Computed values

DFT-HSE06 run on HfO2/SiO2 on strained Si0.5Ge0.5(001) with the in-plane lattice constant of Si, Ge atom (bonded to 1 H at 1.69 Å, 2 Si at 2.37 to 2.39 Å and 1 Ge at 2.42 Å; bonded to the added H; 7.1 Å into the Si0.5Ge0.5 from the Si0.5Ge0.5/SiO2 interface at the channel's lower face) at interstitial H (charge +1; 8.1 Å into the Si0.5Ge0.5 from the Si0.5Ge0.5/SiO2 interface at the channel's lower face) in a stack (remark: one small model of the interface; the alloy is an ordered stand-in; includes a wider rearrangement of the stack; atoms move off their sites) finished: intrinsic-atomic-orbital (IAO) charge of Ge (ground state) = 0.16 e